formula, space group, theory, result
Rh3Sn2Bi, "P6/mmm, hexagonal", r2SCAN meta-GGA, crystal density 10.49 g/cm3; formation energy ΔE_cp relative to the most competing phases 60 meV atom⁻¹; cohesive energy 4.52 eV per atom; density of states at the Fermi energy 0.42 per eV per atom
Sr2ScVO6, "Fm-3m, cubic", the Bethe-Salpeter equation (on r2SCAN's bands), BSE binding energy of the lowest singlet exciton 0.671 eV; energy of the first bright exciton relative to the lowest singlet exciton 574 meV; offset above S_1 of the lowest singlet exciton that is not optically dark 574 meV; exciton singlet–triplet splitting 157.2 meV